Zn2GeO4 (R-3) (temperature: 300) was studied in HSE06, where its phonon thermal conductivity in the direction of highest conductivity at 300 K from HSE06 Boltzmann transport calculations equals 10.08 W m-1 K-1, its mean phonon thermal conductivity κ_ph at 300 K for isotopically pure material (Boltzmann transport, HSE06) equals 6.83 W m-1 K-1, its four-phonon scattering rate normalized to the total rate for heat-carrying phonons at 300 K (BTE at the HSE06 level) equals 9.7 %, its Λ at κ_cum/κ_L = 0.5 (HSE06 phonon BTE, 300 K) equals 64.9 nm, its κ_L along a at 300 K (HSE06, BTE) equals 5.06 W m-1 K-1 and its b-axis lattice thermal conductivity at 300 K (HSE06, phonon BTE) equals 5.06 W m-1 K-1. AlGeAs (P3m1, #156) (temperature: 300) was studied in HSE06, where its phonon thermal conductivity in the direction of highest conductivity at 300 K from HSE06 Boltzmann transport calculations equals 55.26 W m-1 K-1, its mean phonon thermal conductivity κ_ph at 300 K for isotopically pure material (Boltzmann transport, HSE06) equals 52.44 W m-1 K-1, its 4ph share of heat-carrying phonon scattering at T = 300 K in HSE06 equals 9 %, its Λ at κ_cum/κ_L = 0.5 (HSE06 phonon BTE, 300 K) equals 337.0 nm, its κ_L along a at 300 K (HSE06, BTE) equals 55.26 W m-1 K-1 and its b-axis lattice thermal conductivity at 300 K (HSE06, phonon BTE) equals 55.26 W m-1 K-1. Within HSE06, ZrSnO₄ (Cmmm, #65) (temperature: 300) is found to have a phonon thermal conductivity in the direction of highest conductivity at 300 K from HSE06 Boltzmann transport calculations of 40.67 W m-1 K-1, a mean phonon thermal conductivity κ_ph at 300 K for isotopically pure material (Boltzmann transport, HSE06) of 31.04 W m-1 K-1, a four-phonon scattering rate normalized to the total rate for heat-carrying phonons at 300 K (BTE at the HSE06 level) of 3.5 %, a Λ at κ_cum/κ_L = 0.5 (HSE06 phonon BTE, 300 K) of 63.4 nm, a κ_L along a at 300 K (HSE06, BTE) of 25.53 W m-1 K-1 and a b-axis lattice thermal conductivity at 300 K (HSE06, phonon BTE) of 24.27 W m-1 K-1. MgAlAsSe (Pmm2) (temperature: 300) was studied in HSE06, where its phonon thermal conductivity in the direction of highest conductivity at 300 K from HSE06 Boltzmann transport calculations equals 21.50 W m-1 K-1, its mean phonon thermal conductivity κ_ph at 300 K for isotopically pure material (Boltzmann transport, HSE06) equals 16.99 W m-1 K-1, its four-phonon scattering rate normalized to the total rate for heat-carrying phonons at 300 K (BTE at the HSE06 level) equals 14.7 %, its Λ at κ_cum/κ_L = 0.5 (HSE06 phonon BTE, 300 K) equals 101.9 nm, its κ_L along a at 300 K (HSE06, BTE) equals 21.50 W m-1 K-1 and its b-axis lattice thermal conductivity at 300 K (HSE06, phonon BTE) equals 11.75 W m-1 K-1.